First-principles data

interstitial H in a stack of monoclinic HfO2(010) sandwiched between W(110) electrodes, N = 9.4×10¹³ cm⁻², 2.0 Å from the electrode's outermost plane at interface 1 by LAK (remark: one site in one model) -> number of Bader electrons that the electrode gains from the defect -0.47, Bader charge of the H atom -0.66 e
self-trapped holes (a peroxide at charge +2) in amorphous In-Ga oxide (In:Ga = 3:1), on atoms within a few Å of an O site at the top of the valence band, originally bonded to Ga at 1.90 Å, In at 2.13 Å, In at 2.18 Å by HISS (remark: a learned potential made the glass; not checked against measurements, and a related check on crystals missed; one site in one model; includes a lasting rearrangement of the glass) -> transition level below conduction band (+2/0) 1.49 eV, transition level above valence band (+2/0) 1.74 eV
SiCl2I adsorbed on Si-terminated C54-TiSi2(111) by r²SCAN+rVV10//rev-vdW-DF2 (remark: the same calculation in rev-vdW-DF2 missed its lab check) -> formation energy (against HCl(g), SiH4(g), HI(g) and H2(g)) -3.31 eV
the reaction MoO2I* → MoO2* + I* on Si-terminated tetragonal MoSi2(112) by optB88-vdW//rev-vdW-DF2 (remark: the same calculation in rev-vdW-DF2 missed its lab check; the surface itself rearranges) -> activation barrier from the adsorbed reactant 0.07 eV
amorphous InGaZnO4 quenched at 3 K/ps, O atom (bonded to 2 In, 1 Ga and 1 Zn; 2.93 Å from the defect) at interstitial H (charge -1; as a hydroxyl; nearest metals Zn at 2.3 Å, Zn at 2.5 Å, In at 2.6 Å, In at 2.6 Å and Ga at 3.0 Å) by r²SCAN (remark: not checked against measurements; a learned potential made the glass; it may ionize in a larger cell; metals trap two of the electrons, and in HSE06 such forms are almost never as stable as charge +1; without the cell's charged background, about 0.2 eV higher per unit of positive charge; with the core hole its sign may differ) -> initial-state O 1s binding-energy shift (relative to its element's mean in the defect-free film) 0.74 eV, initial-state O 1s binding-energy shift (relative to the same atom without the defect) 0.11 eV
SiO2(101) (α-cristobalite, OSiMe3: 2.4 nm⁻², OH: 2.4 nm⁻²), C atom (in a molecule with no bond to the surface; bonded to 3 H and C; 3.3 Å above the adsorbate-free surface's top heavy atom) of intact adsorbed acetylacetone (enol), at a coverage of 0.61/nm² by HSE06 ΔSCF on r²SCAN+rVV10 geometries (remark: not checked against measurements; one of several forms of this termination; at best metastable, as a reacted form is lower) -> core-level C 1s binding-energy shift (relative to C bonded to 3 H and C in gaseous Hacac, 1.49 Å from its heavy neighbour) -0.12 eV
freestanding (010)-oriented Hf0.5Zr0.5O2 thin film 6 cation layers thick, cut from the ferroelectric orthorhombic Pca2_1 phase, polar axis c, Hf and Zr in alternate planes, with 1 × (3 O replaced by 2 N) on each face per 27 Å² cell by HSE06 on r²SCAN+rVV10 geometries (remark: not checked against measurements; the k-mesh can miss a band edge) -> electron affinity (from the bulk band edge, face with the higher vacuum level) 2.42 eV, electron affinity (from the bulk band edge, face with the lower vacuum level) 0.93 eV
a-Al2O3 (7.2 OH/nm²), MoO2Cl2 adsorbed on a full inhibitor layer of aniline (bound by aniline + OH* → C6H6N* + H2O; 4.5 per nm²), 1.11 nm² supercell, gas pressure 10 Pa by transition-state theory on r²SCAN+rVV10 (remark: not checked against measurements; one patch of a glass that a learned potential made; the slab has a lower form; with estimated vibrations) -> log10 of the equilibrium fractional coverage by the intact molecule, ignoring reactions (400 °C) -11.0
rutile GeO2 [P42/mnm], vacancy of Ge, charge -1, spin 1/2, about Cs symmetry, nucleus: Ge with 6 O at 1.85 to 1.93 Å, 2.7 Å from the atom with the most spin by HSE (remark: the state is in doubt; the isotropic part lacks core polarization) -> isotropic ⁷³Ge hyperfine coupling a 4.91 MHz, axial ⁷³Ge hyperfine coupling b (A∥ = a + 2b) 0.11 MHz
clean AlAs(001) β2(2×4), reaction 2 As (top layer) → As2(g) + a dimer vacancy (desorption of a group V dimer) at the two atoms of one dimer (bare As and bare As), for a top dimer in a 2.57 nm² periodic cell by HSE06-D3(BJ)//r²SCAN+rVV10 (remark: not checked against measurements; for the first to leave a perfect terrace) -> reaction energy (to the separated products) 4.58 eV
silicon-doped ZrO2, monoclinic P21/c polymorph, 6.25% cation-site doping, in-plane cell vectors of the polar phase's (111) plane scaled by 0% biaxial strain, own orientation of lowest energy, one special quasi-random Zr30Si2O64 cell by GGA-PBEsol (remark: not checked against measurements; the monoclinic phase is strongly distorted) -> shortest edge of the pseudocubic cell 5.051 Å, middle edge of the pseudocubic cell 5.174 Å, longest edge of the pseudocubic cell 5.400 Å
*CH2C → *CHC + *H over Ir(111) by harmonic transition-state theory on r²SCAN+rVV10//rev-vdW-DF2 (remark: the same calculation in rev-vdW-DF2 missed its lab check on barriers) -> log10 of the forward rate constant in s⁻¹ (200 °C) -0.4, log10 of the forward rate constant in s⁻¹ (300 °C) 2.0, log10 of the forward rate constant in s⁻¹ (400 °C) 3.8, log10 of the backward rate constant in s⁻¹ (300 °C, per site at unit coverages) 5.4
SiH2I adsorbate on Cu(111) by rev-vdW-DF2 -> shortest bond from adsorbate Si to surface Cu 2.39 Å, shortest bond from adsorbate I to surface Cu 2.79 Å, Si-H bond length within the adsorbate 1.50 Å, Si-I bond length within the adsorbate 2.92 Å
β-Si3N4(0001) surface with 6.0 NH2 and 6.0 NH groups per nm², Si atom (in ClH3NSi; bonded to H, N and Cl, and to N of the surface) of the adsorbed product of the step N-SiHCl2* + NH3 → N-SiHCl(NH2)* + HCl (earlier: SiHCl3 binds at N-H and loses Cl as HCl), at a coverage of 0.67/nm² by HSE06 ΔSCF on r²SCAN+rVV10 geometries (remark: its lab check passed, but had no case like this; the product may have lower forms) -> core-level Si 2p3/2 binding energy (from the vacuum level of the adsorbate-free surface, calibrated to one measured line) 106.15 eV, core-level Si 2p3/2 binding-energy shift (relative to the substrate's own line) 1.47 eV
gaseous IrH(CO)2, name: dicarbonylhydridoiridium by ωB97M-V//ωB97X-D3(BJ) (remark: not checked against measurements) -> vertical ionization energy 8.36 eV, adiabatic ionization energy 7.91 eV, vertical electron affinity 1.21 eV, adiabatic electron affinity 1.59 eV, anion vertical detachment energy 2.07 eV
Si(100)-2×1:H, with a single H on every dimer atom, reaction Si-H* + Ru(C6H6)(chd) → Si-Ru(chd)(C6H6·H)* (Ru(C6H6)(chd) = (benzene)(1,3-cyclohexadiene)ruthenium), 1.18 nm² supercell, gas pressure 10 Pa by transition-state theory on ωB97M-V//r²SCAN+rVV10 (remark: r2SCAN+rVV10 missed its lab check on sticking probabilities; a higher saddle may lie on the way; a lower path may exist; an unconfirmed saddle) -> Arrhenius activation energy of the reaction from the adsorbed state (250 °C) 1.09 eV, log10 of the rate constant of the reaction from the adsorbed state in s⁻¹ (250 °C) 2.2, log10 of the reverse rate constant in s⁻¹ (250 °C) 4.8, log10 of the forward rate per site in s⁻¹, ignoring the reverse reaction (250 °C) -5.1
gaseous TiI2⁻, anion of: titanium diiodide by ωB97M-V//ωB97X-D3(BJ) (remark: a ground state's spin is unsure) -> ground-state spin multiplicity 4
cubic CoSi (cobalt monosilicide) [No. 198], point defect Hf_Co by PBEsol + defect scattering theory (remark: not checked against measurements; only the initial slope, as a whole at.% may add far less; may not be converged with the cell's size) -> residual resistivity in the dilute limit 2770 μΩ cm per at.%
rock-salt MgO with 1 Be for Mg in 16 formula units, (001) film at 0% biaxial strain, space group R3m, pseudocubic axes a ≤ b by LDA (remark: the same calculation in PBEsol on the r2SCAN+rVV10 structure missed its lab check) -> optical permittivity along a 3.13, optical permittivity along b 3.13, optical permittivity along c 3.13
tetragonal Hf0.5Zr0.5O2 in P42/nmc with Ca at 3.12% of the cation sites, compensating O vacancies at 1.56% and non-compensating O vacancies at 3.12% of the O sites, σ = 0, single SQS configuration, Zr16Hf15CaO61 by r²SCAN+rVV10 (remark: not checked against measurements) -> calculated band gap (counting any defect levels) 1.38 eV
Gd-doped m-HfO2 (P21/c), 6.25 cat% Gd, with 1.56% compensating O vacancies, in-plane cell vectors of the polar phase's (111) plane scaled by +2% biaxial strain, own orientation of lowest energy, one special quasi-random Hf30Gd2O63 cell by GGA-PBEsol (remark: not checked against measurements; 4f levels left out) -> calculated band gap (counting any defect levels) 3.77 eV
tetragonal BaTiO3 with Al replacing Ti at the 180° domain wall on (100), film lattice parameters a and b pinned to SrTiO3, defect charge -1, on site (0.5, 0.5, 0.5) of the non-polar prototype cell, one defect in every 65 Å² of wall plane, wall held planar throughout its motion by LDA on r²SCAN+rVV10 geometries (remark: not checked against measurements; may not be converged with the cell's length) -> barrier for the same area of wall without the defect 0.350 eV
tetragonal (P42/nmc) Hf0.5Zr0.5O2 with Sc on 6.25% of the cation sites and Ta on 6.25% of the cation sites, stress-free, one quasi-random Hf14Zr14Sc2Ta2O64 cell by r²SCAN+rVV10 -> density 8.215 g/cm³, effective polar phonon frequency 180 cm-1
unsupported (100) nanosheet comprising 12 cationic layers of antipolar Pbca-HfO2, Miller indices referred to a 10.0 × 5.2 × 5.0 Å cell, clean surface by r²SCAN+rVV10 (remark: not checked against measurements; the k-mesh can miss a band edge) -> electron affinity (from the bulk band edge, mean of both faces) 3.00 eV